a 5-layer stack of MoSe2 in AbA CaC BcB CaC AbA stacking, sites lettered from the bottom, anions in capitals; HSE06 on r2SCAN+rVV10 geometries (remark: not checked against measurements); energy of the conduction band bottom at 0.56 of the Γ-to-K line with the top-side vacuum level set to zero: -3.971 eV; wavefunction weight on layer 1 from the bottom at the conduction band edge Ec: 6 %; wavefunction weight on layer 2 from the bottom at the conduction band edge Ec: 24 %; wavefunction weight on layer 3 from the bottom at the conduction band edge Ec: 41 %; wavefunction weight on layer 4 from the bottom at the conduction band edge Ec: 24 %; wavefunction weight on layer 5 from the bottom at the conduction band edge Ec: 6 %